Computed values

PET-OMat-S (machine-learned potential) run on cubic intermetallic NbIr₂ in Fd-3m (remark: without LO-TO splitting) finished: highest zone-center phonon frequency = 273 cm-1
DFT-LDA run on tetragonal intermetallic KSrBi in P4/nmm (remark: without LO-TO splitting) finished: highest zone-center phonon frequency = 137 cm-1
SevenNet-0 (machine-learned potential) run on Co2PdNi9 in P4/mmm (remark: without LO-TO splitting) finished: highest zone-center phonon frequency = 287 cm-1
GGA-PBEsol run on trigonal barium nickel silver silicide (Ba₂NiAg₃Si₂) in P3m1 (remark: without LO-TO splitting) finished: highest zone-center phonon frequency = 288 cm-1